Calculated properties

HgIBr (Cmc21) was studied in r2SCAN+rVV10, where its enthalpy of formation equals -0.43 eV per atom. MnNiAl2 (P4/mmm) was studied in PBEsol, quasi-harmonic to first order, where its average linear thermal expansion coefficient at 300 K (PBEsol) equals 10.4 ppm/K, its average linear thermal expansion coefficient from 300 to 1000 K calculated with PBEsol equals 11.5 ppm/K, its PBEsol Grüneisen parameter γ at 300 K equals 1.56 and its PBEsol thermal pressure coefficient at 300 K equals 4.72 MPa/K.